formula, system, functional, remark, segregation energy from a substitutional site in bulk RuAl (negative if bound) (most stable site) [eV]
Mo substituting for Ru at the Σ3 (112)[1-10] symmetric tilt grain boundary in CsCl-type RuAl, one solute atom per 0.87 nm², r2SCAN, not checked against measurements; the host has moments that may be an artifact, -0.69